compound  space group  theory  result
InVF2  R-3m  r2SCAN+U+rVV10  EFG V_zz (In) 14.9 ×10²¹ V/m²; (V_xx − V_yy)/V_zz at the In site 0.08; magnitude of the In quadrupole coupling constant 278 MHz; maximum indium nuclear quadrupole resonance (NQR) frequency 46.3 MHz; EFG V_zz (V) 1.28 ×10²¹ V/m²; (V_xx − V_yy)/V_zz at the V site 0.23
WTaTe4  Pmn2_1  r2SCAN+rVV10  wavelength of the reflectance dip 550 nm; R at the reflectance dip 34 %
Ag8Pd4Ba  I4/mmm  r2SCAN  interband part of Im ε(ω) at a photon energy of 3 eV 8.3; interband part of Im ε(ω) at a photon energy of 5 eV 4.0
Ti4MnFe3  P4/mmm  r2SCAN  formation enthalpy -0.20 eV/atom
IrAuIn4  P4/mmm  r2SCAN  Ir 5d projected DOS at the Fermi level (states/eV per Ir atom) 0.65; Au 5d projected DOS at the Fermi level (states/eV per Au atom) 0.081; In 5s projected DOS at the Fermi level (states/eV per In atom) 0.071; In 5p projected DOS at the Fermi level (states/eV per In atom) 0.39
Ba2PdIn3  Cm  r2SCAN  interband part of Im ε(ω) at a photon energy of 3 eV 12; interband part of Im ε(ω) at a photon energy of 5 eV 4.6
Y5Zn2Te2  Cmcm  r2SCAN+rVV10  EFG V_zz (Te) 4.08 ×10²¹ V/m²; (V_xx − V_yy)/V_zz at the Te site 0.01
ThPtSn  F-43m  r2SCAN  number of electrons in occupied 5s states per Sn atom 1.4; Sn 5s-band center vs. VBM (occupied states) -7.09 eV; number of electrons in occupied 5p states per Sn atom 2.8; Sn 5p-band center vs. VBM (occupied states) -2.05 eV